First-principles data

InMnGaF6 (space group P312), (11-20) surface, thickness t = 10.9 Å | HISS | largest spin moment on one atom 4.479 μB
Ru2Co3Ni (space group P3m1), (11-20) surface, 7.8 Å film | HSEsol | largest spin moment on one atom 2.159 μB
CsRbLi4Sb2 (space group Pmm2), neutral Sb vacancy (site 2 of 2), 32-atom cell | HISS | largest spin moment on one atom 0.032 μB
zircon-type EuCrO4, (1 0 0) surface, thickness t = 3.6 Å | GGA-PBEsol | largest spin moment on one atom 6.489 μB
Ti3CoZn2 (space group P4/mmm), (1 0 1) surface, thickness t = 11.5 Å | GGA-PBEsol (remark: doubtful: two programs disagree under PBEsol) | largest spin moment on one atom 1.045 μB
LiSrCuF6 (space group P312) | r²SCAN | largest spin moment on one atom 1.238 μB
Ba5Cr5O14 (space group P-3m1), Mo on the Cr site (site 3 of 3), 1 of 5 replaced | HSE12 (remark: not the ground state; doubtful) | largest spin moment on one atom 2.871 μB
YHBrI, neutral Y vacancy in a sheet, 36-atom supercell | r2SCAN+rVV10 (remark: doubtful: differences from other cells or methods may come from unequal k-meshes, smearings or other settings) | largest spin moment on one atom 0.478 μB